[r²SCAN] Ni2CuAgSn2 in Amm2: mean density of states in a window of roughly ±0.4 eV centred on EF = 0.487 states/eV per atom
[PBEsol] MnRu2Sb in Fm-3m, no. 225, point defect Fe_Mn, 1 in 8: mean density of states in a window of roughly ±0.4 eV centred on EF = 0.596 states/eV per atom, spin polarization near EF = 65.03 %, total spin moment ms of the cell = 33.09 μ_B, largest on-site spin moment = 3.561 μ_B
[r²SCAN] PdAu6 in P4/mmm, no. 123, point defect Cd_Au (10-fold site), 1 in 24: mean density of states in a window of roughly ±0.4 eV centred on EF = 0.275 states/eV per atom
[r2SCAN+rVV10] Ti3Co4Zn in R-3m, no. 166, point defect Mn_Ti (14-fold site), 1 in 12: mean density of states in a window of roughly ±0.4 eV centred on EF = 0.443 states/eV per atom, spin polarization near EF = 42.05 %, total spin moment ms of the cell = 11.08 μ_B, largest on-site spin moment = 3.376 μ_B
[PBEsol] ordered ScTe0.5Se0.5 in P-6m2, no. 187, neutral point defect C_i, 48-atom cell: mean density of states in a window of roughly ±0.4 eV centred on EF = 0.672 states/eV per atom
[PBEsol] Y2TiInN in P4/mmm, V substituting for Ti, 16.7% V: mean density of states in a window of roughly ±0.4 eV centred on EF = 0.657 states/eV per atom, spin polarization near EF = 8.14 %, total spin moment ms of the cell = 7.146 μ_B, largest on-site spin moment = 1.289 μ_B
[HSEsol] SrY2Sn9 in P4/mmm, no. 123, point defect In_Sn (site 1 of 4), 1 in 18: mean density of states in a window of roughly ±0.4 eV centred on EF = 0.386 states/eV per atom
[PBEsol] FeCo3PtNi3 in R-3m, no. 166, point defect Zn_Fe, 1 in 4: mean density of states in a window of roughly ±0.4 eV centred on EF = 1.146 states/eV per atom, spin polarization near EF = -53.40 %, total spin moment ms of the cell = 35.28 μ_B, largest on-site spin moment = 2.814 μ_B
[rVV10] NbSn2Se5S in Cm: mean density of states in a window of roughly ±0.4 eV centred on EF = 0.340 states/eV per atom, alloy formation enthalpy from the C2/m parent compounds NbSn2S6 and NbSn2Se6 = -9.176 meV atom⁻¹
[PBEsol] NbRhAs2 in Pnma, no. 62, point defect Co_Rh, 1 in 8: mean density of states in a window of roughly ±0.4 eV centred on EF = 0.498 states/eV per atom
[vdW-DF-cx] YCu4Ga6 in P-6m2, no. 187: mean density of states in a window of roughly ±0.4 eV centred on EF = 0.309 states/eV per atom
[LDA] Mn4FeRu3Ni4Ga4 in P-43m, no. 215: mean density of states in a window of roughly ±0.4 eV centred on EF = 0.781 states/eV per atom, spin polarization near EF = 37.18 %, G_VRH = 81.51 GPa, Young's modulus (Voigt–Reuss–Hill average) = 218.4 GPa, maximum zone-centre vibrational frequency of the computational cell = 291.6 1/cm, largest on-site spin moment = 2.861 μ_B
[r²SCAN] Ca2Pt3CuGa4 in P-4m2, no. 115, neutral point defect Ga_Pt (4-fold site), 30-atom cell: mean density of states in a window of roughly ±0.4 eV centred on EF = 0.428 states/eV per atom
[WC] NbSn2S6, nanosheet: mean density of states in a window of roughly ±0.4 eV centred on EF = 0.241 states/eV per atom
[HISS] ordered BaPt3Sn0.5Ge0.5 in C2/m, no. 12, neutral point defect H_i, 30-atom cell: mean density of states in a window of roughly ±0.4 eV centred on EF = 0.269 states/eV per atom
[PBEsol] GeS, N substituting for S in a sheet, 3.7% N (remark: doubtful: a missing or small moment may come from starting with too little spin, or none): mean density of states in a window of roughly ±0.4 eV centred on EF = 0.105 states/eV per atom